DFT results

MgSc₄C₂S (P-6m2, No. 187), V_Sc× defect (6-fold site), 32-atom cell, from the pure elements
functional: DFT-HSE06
remark: doubtful: it includes the strain energy of another functional's geometry
formation energy: 5.3 eV

InAl₅P₆ (C222, No. 21), Inᵢ× defect, 24-atom cell, from the pure elements
functional: revTPSS
remark: doubtful: it includes the strain energy of another functional's geometry
formation energy: 4.0 eV

Ni₃AuIn₂ (P-6m2, No. 187), In_Ni× defect, 36-atom cell, from the pure elements
functional: DFT-HSE06
remark: doubtful: it includes the strain energy of another functional's geometry
formation energy: 0.2 eV

La2Cu3Ga4Al (P-4m2), neutral La-on-Ga antisite (site 1 of 3), 30-atom cell, from the pure elements
functional: SevenNet-0 (machine-learned potential)
formation energy: 1.8 eV

HfZrO4 (I41/a), neutral O vacancy, 24-atom cell, from the pure elements
functional: DFT-r2SCAN
formation energy: 6.5 eV

MgCdZn₄S₆ (R3m, No. 160), V_Cd× defect, 48-atom cell, from the pure elements
functional: DFT-r2SCAN
remark: doubtful
formation energy: 4.0 eV

Y3TiGa12 (P4/mmm), neutral Ga vacancy (site 2 of 5), 32-atom cell, from the pure elements
functional: DFT-HSE06
remark: doubtful: it includes the strain energy of another functional's geometry
formation energy: 0.4 eV

Ge₆SnSe₈, V_Ge× defect in a sheet, 30-atom cell, from the pure elements
functional: DFT-r2SCAN
remark: doubtful: it includes the strain energy of another functional's geometry
formation energy: 0.5 eV

CdHg₄ZnS₆ (Cm, No. 8), V_Hg× defect (site 1 of 2), 36-atom cell, from the pure elements
functional: DFT-PBEsol
formation energy: 2.6 eV

In3Ga3P2As4 (P1), neutral In-on-As antisite (site 1 of 4), 24-atom cell, from the pure elements
functional: r²SCAN+D4+SOC
remark: doubtful: it includes the strain energy of another functional's geometry
formation energy: 2.0 eV

Sc₂Ru₃Co (R-3m, No. 166), Sc_Ru× defect, 24-atom cell, from the pure elements
functional: MACE-MPA-0 (machine-learned potential)
formation energy: 0.4 eV

InNiGe (F-43m, No. 216), V_In× defect, 24-atom cell, from the pure elements
functional: DFT-PBEsol
remark: doubtful
formation energy: 1.9 eV

BaIr (P6₃/mmc, No. 194), Cᵢ× defect, 32-atom cell, Ba-rich
functional: DFT-PBEsol
remark: doubtful
formation energy: 1.1 eV

CaCoF₅ (C2/c, No. 15), Coᵢ× defect, 28-atom cell, from the pure elements
functional: DFT-PBEsol
remark: not the ground state
formation energy: -0.5 eV

BaNi3Zn2 (P6/mmm), neutral Ba vacancy, 36-atom cell, from the pure elements
functional: PET-OMat-S (machine-learned potential)
formation energy: 1.1 eV

BaRu₂BP (I4mm, No. 107), V_Ba× defect, 25-atom cell, from the pure elements
functional: DFT-r2SCAN
formation energy: 3.4 eV